Calculated properties

Crystal; Method; Remark; 0 K bond dissociation energy [eV]
gas-phase dissociation SnMe(NH2) → SnMe + NH2; PBE0-D3(BJ)//ωB97X-D3(BJ); not checked against measurements; 3.15
the gas-phase dissociation AuCl(PH3) → Au(PH3) + Cl; PBE0-D3(BJ)//ωB97X-D3(BJ); not checked against measurements; 4.43
splitting of a free GeH3Br molecule into neutral GeH3 and Br fragments; ωB97M-V//ωB97X-D3(BJ); not checked against measurements; 3.42
splitting of a free AsHCl2 molecule into neutral AsHCl and Cl fragments; PBE0-D3(BJ)//ωB97X-D3(BJ); not checked against measurements; 3.17
removal of OH from gaseous Fe(OH)2 to leave Fe(OH); r2SCAN-D4//ωB97X-D3(BJ); "not checked against measurements; a ground state's spin is unsure"; 4.52
reaction Bi(SiH3)(g) → Bi(g) + SiH3(g); r2SCAN-D4//ωB97X-D3(BJ); not checked against measurements; 1.94
splitting of a free MoOF3 molecule into neutral MoF3 and O fragments; B2GP-PLYP-D3(BJ)//ωB97X-D3(BJ); not checked against measurements; 6.19
reaction CrBr(g) → Cr(g) + Br(g); PBE0-D3(BJ)//ωB97X-D3(BJ); "not checked against measurements; includes a large, rough spin-orbit shift"; 3.21
splitting of a free CHBrI2 molecule into neutral CHBrI and I fragments; B2GP-PLYP-D3(BJ)//ωB97X-D3(BJ); not checked against measurements; 1.93
gas-phase dissociation ZnEt2(OH2) → ZnEt2 + H2O; PBE0-D3(BJ)//ωB97X-D3(BJ); not checked against measurements; 0.19
gas-phase dissociation AlMe3(NMe3) → AlMe3 + NMe3; r2SCAN-D4//ωB97X-D3(BJ); not checked against measurements; 1.16
removal of CO from gaseous Ni(C2H4)(CO)2 to leave Ni(C2H4)(CO); PBE0-D3(BJ)//ωB97X-D3(BJ); not checked against measurements; 1.68
the gas-phase dissociation RhCp(CO)(PF3) → RhCp(CO) + PF3; PBE0-D3(BJ)//ωB97X-D3(BJ); "not checked against measurements; a ground state's spin is unsure"; 2.45
splitting of a free SiFBrI molecule into neutral SiFI and Br fragments; B2GP-PLYP-D3(BJ)//ωB97X-D3(BJ); not checked against measurements; 2.18
gas-phase dissociation AlMe2(NEt2) → AlMe(NEt2) + CH3; PBE0-D3(BJ)//ωB97X-D3(BJ); not checked against measurements; 3.42
the gas-phase dissociation VO2(OH) → VO(OH) + O; r2SCAN-D4//ωB97X-D3(BJ); not checked against measurements; 6.28